Simulation summary

compound & space group & theory & volume-specific absorption cross-section σ_abs/V of a small sphere in H₂O (400–700 nm) [μm²/μm³] & volume-specific absorption cross-section σ_abs/V of a small sphere in H₂O (700–1350 nm) [μm²/μm³] \\
\hline
NbZrSr2O6 & Fm-3m & DFT (r2SCAN) & 2.9 & 37 \\
Ga2Ni2La & I4/mmm & DFT (r2SCAN) & 23 & 7.6 \\
AlV7 & Cmmm & DFT (r2SCAN) & 11 & 4.0 \\
A7 phosphorus & - & r2SCAN+rVV10 & 7.4 & 2.4 \\
Sn3PdCa & I4mm & DFT (r2SCAN) & 12 & 5.0 \\
Mo2SiP & Imm2 & DFT (r2SCAN) & 10 & 5.6 \\
Hf2Sc2N3 & C2/m & DFT (r2SCAN) & 24 & 6.9 \\
In2Cu9La3 & Immm & DFT (r2SCAN) & 20 & 4.6 \\